Compound  Symmetry  Case  Theory  Remark  Result
Ge3TeS2  P3m1  (11-20) surface  r2SCAN+rVV10  a learned potential puts a cut that couldn't be used 0.12 J/m² lower  electron affinity at the semilocal level 4.09 eV; ionization potential (semilocal DFT) 4.69 eV
wurtzite-stannite Ag2HgGeS4  -  elements: metals  DFT (r2SCAN)  -  formation energy E_f of the most favorable swap defect between two different elements 0.16 eV
rock-salt zirconium monoboride(311) surface  -  -  DFT (r2SCAN)  -  γ_surf 1.42 J m⁻²
Nb2Cr4Si5  Ibam, No. 72  -  DFT (r2SCAN)  -  shear modulus 130 GPa; Young's modulus E 309 GPa
SrHf15Ge16  Cm, No. 8  no spin  DFT (r2SCAN)  -  volume per atom 18.6 A^3/atom
KC4ON3H2  P21/c, No. 14  -  hybrid DFT (HSE06)  -  theoretical minimum direct energy gap 5.13 eV
SrCdGa3(112) surface  I-4m2, No. 119  -  DFT (r2SCAN)  -  work function φ 3.89 eV
CePt2In6Sn  I4/mmm, No. 139  -  r2SCAN+rVV10  -  calculated density 9.61 g/cm³; decomposition energy (negative if stable) -7 meV atom⁻¹; crystal binding energy relative to isolated atoms 4.19 eV/atom; density of states at the Fermi level 0.40 per eV per atom
β-NiGa(211) surface  -  no spin  DFT (PBEsol)  -  work function φ 4.73 eV
Zn16Hf7OsO32  C2/m, No. 12  -  r2SCANh  the magnetic order is undecided  net magnetic moment μ 0.04 μB/atom
Pt2InTe3(0001) surface  P-3m1, No. 164  -  r2SCAN+rVV10  -  work function φ 4.47 eV
breyite (CaSiO3)  P-1  (001) surface  band alignment in G0W0 (on r2SCAN's bands)  -  IP (G0W0) 8.42 eV; one-shot GW electron affinity at the most stable facet 0.38 eV
Ba3Zn2Ga(131) surface  C2/c, No. 15  -  DFT (r2SCAN)  -  γ_surf 0.51 J m⁻²
ordered Cd0.5Zn0.5Te0.75Se0.25(210) surface  C2, No. 5  -  r2SCAN+rVV10  -  γ_surf 0.42 J m⁻²
Bi2SnSe4  R-3m, No. 166  -  HSE06+D3  -  volume per atom 27.0 A^3/atom
Mg2HgTe3  Cc, No. 9  -  the study of doping limits (r2SCAN+rVV10, against HSE06's band edges)  -  depth of the n-type pinning level below the bottom of the conduction band 0.30 eV; p-type pinning energy relative to the VBM 0.25 eV; lower of the n-type and p-type doping limits 0.25 eV